Simulation summary

single Ir adatom at a close-packed step of Pt(100) by RPBE (remark: the same calculation in r2SCAN+rVV10 missed its lab check on metal adatoms; the adatom is metastable, as it's lower once it enters or rearranges the surface; functionals disagree on its spin) → adsorption energy of the adatom attached to the step from the lower terrace, free-atom reference (negative = bound) -5.299 eV